First-principles data

Crystal & System & Theory & Remark & Result \\
\hline
the reaction CH3OH* → CH3O* + H* on Rh(211) precovered with 1.7 (EtCp) per nm² & 1.78 nm² cell & RPBE//rev-vdW-DF2 & the clean surface's cell may differ in width & change in transition-state energy from the clean surface, with both energies relative to the gas 0.19 eV \\
bare Si0.5Ge0.5(100), with buckled dimers (p(2×2)) & C atom (bonded to 2 H and 2 C; one of 2 alike) of intact adsorbed Ru(EtCp)2, coverage 0.82 per nm² & r²SCAN ΔSCF on r²SCAN+rVV10 geometries & its lab check passed, but had no case like this; one random arrangement of the alloy; partly dissociated, with a bond stretched by over 18% & C 1s core-level binding energy (CLBE, from the surface's pre-adsorption vacuum level, aligned to one measured peak) 290.06 eV \\